Computed values

When hydrolysis of the Si–O bond in the SiO2 cluster model Si(OH)3-OSiH3 by H2O in aqueous solution (in neat water with 3 additional explicit waters, associative route) is calculated with r2SCAN-D4/SMD//B3LYP-D4 (remark: this method missed its lab check), the maximum Gibbs energy rise from the reactants or any minimum to a later transition state at 25 °C is 72.7 kJ/mol and the log₁₀(k_TST/s⁻¹) per bond (pure H₂O, 25 °C) is 0.0.

When rock-salt MgO with 1 Be for Mg in 16 formula units ((111) film at +2% biaxial strain, space group Cm, pseudocubic axes a ≤ b ≤ c, single domain at 0 K and fixed strain) is calculated with DFT-LDA (remark: the same calculation in r2SCAN+rVV10 missed its lab check; r2SCAN+rVV10 misses the rise in permittivity seen in real (Be,Mg)O films), the lowest principal static dielectric constant is 10.2, the middle eigenvalue of the static dielectric tensor is 10.4 and the largest eigenvalue of the static dielectric tensor is 10.8.

We ran r2SCAN+rVV10 on a surface Al atom (bonded to 3 O, and to O of the adsorbate; 0.5 Å above the adsorbate-free surface's top heavy atom) beside reacted EtCOOH (split into C3H5O2 (on Al) and H (on O)) on pristine α-Al2O3(0001) (at a coverage of 0.73/nm²) (remark: other products may be lower) and found that its minimum Al–O bond length is 1.71 Å, its maximum Al–O bond length is 1.83 Å and its Al–O bond length to the adsorbate is 1.79 Å.

We ran PBE0-D3(BJ)//ωB97X-D3(BJ) on the gas-phase dissociative electron attachment e⁻ + AlMe2(SiCl3) → AlMe(SiCl3) + CH3⁻ (remark: not checked against measurements) and found that its thermodynamic threshold energy at 0 K is 3.40 eV.

When interstitial O at the metastable form of the coincidence interface of IrAl(110) with O-terminated α-quartz SiO2(0001) (areal solute density 1/1.27 nm⁻², commensurate 10:6 surface cells, θ = 0°, ε(SiO2) = 1.4%, -0.6%) is calculated with GGA-PBEsol (remark: not checked against measurements; an idealized interface, with no sites tried inside the SiO2; the partner has distorted; the clean interface may be only metastable), the E_seg at the most stable site, relative to a bulk IrAl interstitial site (negative = bound) is -3.66 eV.

We ran optB88-vdW on rev-vdW-DF2 geometries on an ordered monolayer of the sulfonic acid C4H10O3S (R-SO3H → RSO3* + H*, R = butyl, H* on a surface anion) on unmodified HfO2(-111) in the monoclinic phase (4.58 molecules per square nanometre, with 2 in the computational cell) (remark: this kind of calculation missed its lab check; such changes were mostly too negative) and found that its work function shift ΔΦ on coating (vacuum-level step, excluding band bending) is -1.12 eV.

We ran ωB97M-V//ωB97X-D3(BJ) on the gas-phase dissociation HfF(NMe2)3 → Hf(NMe2)3 + F (remark: not checked against measurements) and found that its dissociation energy at 0 K is 7.14 eV.

We ran HSE06 + transition-state theory with a kT/h prefactor on near-interfacial V_O in an amorphous HfO2/In3GaZn2O8 bilayer, both layers amorphous (6.3 Å into the amorphous In3GaZn2O8 from interface 2, total charge +1, reaction: H in the O vacancy → the vacancy + H on a nearby anion) (remark: one path at one site in one model; may include a change elsewhere in the stack; not checked against measurements) and found that its decadic logarithm of the forward rate constant in 1/s, corrected for zero-point energy, at 125 °C is -4.3 and its decadic logarithm of the forward rate constant in 1/s, corrected for zero-point energy, at 400 °C is 3.0.

We ran r²SCAN on an O atom (bonded to 3 In and 1 Ga; 3.98 Å from the defect) at interstitial H (charge -1; as H on metal; nearest metals In at 1.7 Å, In at 2.0 Å, Ga at 3.2 Å, Ga at 3.5 Å and In at 3.5 Å) in amorphous ternary oxide containing indium and gallium in a mole ratio of 1 to 1 (remark: not checked against measurements; a learned potential made the glass; usually not the lowest form at this charge; includes a lasting rearrangement of the glass; without the cell's charged background, about 0.2 eV higher per unit of positive charge; with the core hole its sign may differ) and found that its O 1s BE shift (initial state only) vs. mean O BE of the defect-free film is -0.12 eV and its initial-state O 1s core-level binding energy shift relative to the same atom in the defect-free structure is -0.14 eV.

When a loss peak (mostly the symmetric N-H stretch of NH2 bonded to Si) in the infrared difference spectrum (after less before, reacting groups only, field normal to the surface, 20 cm-1 line width) of the step N-H* + HfCl4 → N-HfCl3* + HCl on dimerized Si(100)-(2×1) slab with one Si–NH2 and one Si–H bond per dimer (all Si–NH2 on the same side of the row) (cell covering 1.2 square nanometres) is calculated with r2SCAN+rVV10 (remark: the product may have lower forms), the harmonic wavenumber is 3477 cm⁻¹.

When near-interfacial V_O in an amorphous Al2O3/In3GaZn2O8 bilayer, both layers amorphous (5.1 Å into the amorphous Al2O3 from interface 2, total charge +2, reaction: H in the O vacancy + H on a nearby anion → the vacancy + H2) is calculated with r2SCAN + transition-state theory with a kT/h prefactor (remark: one path at one site in one model; the H2 is bound to the site; an end point may not be fully relaxed; not checked against measurements), the decadic logarithm of the forward rate constant in 1/s, corrected for zero-point energy, at 125 °C is 2.8 and the decadic logarithm of the forward rate constant in 1/s, corrected for zero-point energy, at 400 °C is 7.1.

When a free-standing (111) nanofilm (thickness 1.19 nm) of Au (gold) [Fm-3m, cubic] (5-layer slab at 300 K, current in the [1-21] direction) is calculated with RPBE on rescaled r2SCAN geometries (remark: not checked against measurements), the ballistic Landauer conductance per width is 13.0 G₀/nm, the ballistic conductance normalised to cross-sectional area is 0.833 ×10¹⁵ S/m², the Sharvin conductance per unit area relative to the bulk value is 0.996 and the ratio of electrical conductivity to that of the bulk for a common constant relaxation time is 0.998.